Calculated properties

formula, case, functional, mean anion–cation relative displacement [angstrom], effective anion charge averaged over the switching path [e]
polar orthorhombic (Pca21) HfO2 with Ca on 3.12% of the cation sites and compensating vacancies on 1.56% of the O sites, "(001) film at +1% biaxial strain, one quasi-random Hf31CaO63 cell, uniform polarization reversal with oxygen crossing the cation planes, through Pbcm", r²SCAN+rVV10, 0.703, -2.05
lanthanum- and gallium-doped Pca2_1 Hf0.5Zr0.5O2 with the two dopants on 6.25% and 6.25% of the cation sites respectively and 3.12% of the O sites vacant for charge compensation, "stress-free, one quasi-random Hf14Zr14La2Ga2O62 cell, uniform polarization reversal with the polar and spacer layers swapping roles", r²SCAN+rVV10, 0.484, -1.96
Si-substituted wurtzite GaN (cation-site fraction 6.25%) with compensating cation vacancies (cation-site fraction 2.08%), "stress-free, one quasi-random Ga44Si3N48 cell, uniform polarization reversal through the layered hexagonal structure", r²SCAN+rVV10, 1.274, -2.97
o-ZrO2 (Pca21) with 6.25 cation % Sr filled layer by layer into adjacent cation planes stacked along [001] and compensating vacancies at 3.12% of the O positions, "stress-free, Zr30Sr2O62 cell, uniform polarization reversal with oxygen crossing the cation planes, through Pbcm", r²SCAN+rVV10, 0.670, -1.99
polar o-ZrO2 with 12.5% of the cations replaced by Lu and 3.12% of the O sites left vacant as compensation, "stress-free, one quasi-random Zr28Lu4O62 cell, uniform polarization reversal with the polar and spacer layers swapping roles", r²SCAN+rVV10, 0.455, -1.99
Pca2₁ HfO2 with 6.25% Ti on the cation sites, "(111) film at +3% biaxial strain, one quasi-random Hf30Ti2O64 cell, uniform polarization reversal with the polar and spacer layers swapping roles", r²SCAN+rVV10, 0.434, -1.90
Sr-doped wurtzite ZnO with Sr on 16.7% of cation sites, "stress-free, one quasi-random Zn40Sr8O48 cell, uniform polarization reversal through the layered hexagonal structure", r²SCAN+rVV10, 1.207, -2.01
wurtzite Al0.75Sc0.25N with La on 2.08% of the cation sites, "stress-free, one quasi-random Al35Sc12LaN48 cell, uniform polarization reversal through the layered hexagonal structure", r²SCAN+rVV10, 1.111, -2.99
polar o-Hf0.5Zr0.5O2 with 12.5% of the cations replaced by Sb and 3.12% of the O sites left vacant as compensation, "stress-free, one quasi-random Hf14Zr14Sb4O62 cell, uniform polarization reversal with the polar and spacer layers swapping roles", r²SCAN+rVV10, 0.469, -1.87
Pca2₁ ZrO2 with 6.25% Ge on the cation sites, "(111) film at -1% biaxial strain, one quasi-random Zr30Ge2O64 cell, uniform polarization reversal through the tetragonal structure", r²SCAN+rVV10, 0.487, -1.95
polar orthorhombic (Pca21) ZrO2 with Si on 6.25% of the cation sites and uncompensated vacancies on 1.56% of the O sites, "stress-free, one quasi-random Zr30Si2O63 cell, uniform polarization reversal with oxygen crossing the cation planes, through Pbcm", r²SCAN+rVV10, 0.803, -2.03
La-doped wurtzite Al0.75Sc0.25N with La on 4.17% of cation sites, "stress-free, one quasi-random Al34Sc12La2N48 cell, uniform polarization reversal through the layered hexagonal structure", r²SCAN+rVV10, 1.117, -2.98
Pca2₁ HfO2 with 6.25% Si on the cation sites, "(001) film at -2% biaxial strain, one quasi-random Hf30Si2O64 cell, uniform polarization reversal with the polar and spacer layers swapping roles", r²SCAN+rVV10, 0.508, -1.98
polar orthorhombic Hf0.5Zr0.5O2 (space group Pca2_1) with 6.25% of the cations replaced by La and 3.12% of the anions replaced by F, "stress-free, one quasi-random Hf15Zr15La2O62F2 cell, uniform polarization reversal through the tetragonal structure", r²SCAN+rVV10, 0.547, -1.89
polar orthorhombic (Pca21) Hf0.5Zr0.5O2 with N on 3.12% of the anion sites and compensating vacancies on 1.56% of the O sites, "stress-free, one quasi-random Hf16Zr16O61N2 cell, uniform polarization reversal through the tetragonal structure", r²SCAN+rVV10, 0.534, -1.97
polar o-HfO2 with 6.25% of the cations replaced by Al and 1.56% of the O sites left vacant as compensation, "(001) film at -2% biaxial strain, one quasi-random Hf30Al2O63 cell, uniform polarization reversal with the polar and spacer layers swapping roles", r²SCAN+rVV10, 0.514, -2.02